Q: What does transition-state theory on rev-vdW-DF2//r²SCAN+rVV10 (no better than guessing on published processes) give for the initial uptake of MoO2Cl2 after the inhibitor 3-hexyne (100 Pa; a layer with a one-molecule gap in each cell wherever it stays) on clean Ru(0001) compared with amorphous HfO₂ with an OH density of 6.7 nm⁻² (at 10 Pa precursor) (remark: this method missed its lab check on sticking probabilities; first steps on ideal surfaces, not a film's selectivity; one patch of a glass that a learned potential made; the limits are for a further step that takes 1 s or no time; this approach missed its lab check on selectivity; uptake on Ru(0001) is rough)?
A: The lower limit of log10 of the uptake rate on Ru(0001) over that on HfO2 (250 °C) is -2.7, the lower limit of log10 of the uptake rate on Ru(0001) over that on HfO2 (400 °C) is -2.9, the lower limit of log10 of the uptake rate on Ru(0001) over that on HfO2 (550 °C) is -4.1, the upper limit of log10 of the uptake rate on Ru(0001) over that on HfO2 (250 °C) is 0.0, the upper limit of log10 of the uptake rate on Ru(0001) over that on HfO2 (400 °C) is -0.1 and the upper limit of log10 of the uptake rate on Ru(0001) over that on HfO2 (550 °C) is -0.1.